First-principles data

Formula & Symmetry & Theory & Lowest optical phonon at the zone centre (negative if imaginary) [cm⁻¹] \\
\hline
ordered In₀.₈Ga₀.₂Sb₀.₄As₀.₆ & R3m & PET-MAD-S 1.6 (machine-learned potential) & 28.40 \\
In4P2AsSb & Pm & PET-OMat-S (machine-learned potential) & 33.31 \\
TiNi2Au & Fm-3m & DFT-PBEsol & 152.1 \\
WC-type MoN & - & DFT-PBEsol & 502.6 \\
TaSiC₂ & P3m1 & DFT-PBEsol & 140.0 \\
MgZnSe2 & P-4m2 & SevenNet-0 (machine-learned potential) & 77.11 \\
RhCuAl2 & P4/mmm & DFT-PBE & 125.6 \\
Al₆P₂AsSb₃ & Pmm2 & PET-OMAD-S (machine-learned potential) & 49.77 \\